Simulation summary

orthorhombic FePd2PtNi4 [Pmmm] (using the FeCo2PtNi4 cell parameters) was studied in GGA-PBEsol, where its speed of sound (longitudinal, polycrystalline) equals 6.311 km/s, its transverse sound velocity vt of the polycrystalline aggregate equals 3.144 km/s and its elastic Debye temperature θD equals 470.1 K.
Within GGA-PBEsol, orthorhombic Os2Fe4GaSn [Amm2] (under biaxial strain of -2.4% in the (010) plane) is found to have an a of 4.173 angstrom, a cell parameter along the b axis of 5.491 angstrom, a cell parameter along the c axis of 9.108 angstrom, a theoretical density of 12.61 g/cm3, an average nearest-neighbor distance ⟨dNN⟩ of 2.528 angstrom and a minimum distance from Os to its nearest neighbors of 2.539 angstrom.
monoclinic C6H6Se6 [P21/c] was studied in r2SCANh, where its calculated minimum direct band gap equals 2.835 eV.
Within RS-DDH, monoclinic W4Te5S3 [Cm] is found to have a calculated minimum direct band gap of 1.363 eV.
rhombohedral Rb3K2LiAs2 [R-3m] was studied in PET-OMat-S+D3(BJ) (machine-learned potential), where its elastic constant C44 equals 5.06 GPa, its Hill-averaged Poisson ratio equals 0.271, its speed of sound (longitudinal, polycrystalline) equals 2.964 km/s, its transverse sound velocity vt of the polycrystalline aggregate equals 1.663 km/s and its elastic Debye temperature θD equals 171.6 K.
orthorhombic Cu5Fe [Cmmm] was studied in HSE06 hybrid DFT, where its atomic volume equals 12.4 Å³ per atom.
Within vdW-DF3-opt2, Mg3Y3RhCuZn [P-62c] is found to have a density of states within about 0.4 eV of the Fermi energy of 0.732 states/eV per atom.
Within MACE-MPA-0 (machine-learned potential), trigonal NbTa3Co7Cu [P3m1] (strained +3% in shear between [1-100] and [0001]) is found to have a strain energy Es of 1.481 meV/atom and a shear stress τ of 1.234 GPa.
Within DFT-LDA, CaNiSi2 [P63/mmc] (+1% uniaxial strain along [0001]) is found to have a calculated band gap Eg of 0.00 eV.
Within r2SCAN meta-GGA, tetragonal Sc4SbTe2Se [I4/mmm] is found to have a formation energy from the elements of -1.35 eV atom⁻¹.
rhombohedral CdZnTe2 [R3m] (under biaxial strain of -2% in the (0001) plane) was studied in optB88-vdW (remark: without LO-TO splitting), where its top zone-centre optical mode equals 177 cm^-1.
Within PET-OMat-S+D3(BJ) (machine-learned potential), monoclinic CuHg2InS4 [Cm] (under biaxial strain of -1.2% in the (100) plane) is found to have an atomic volume of 22.9 Å³ per atom.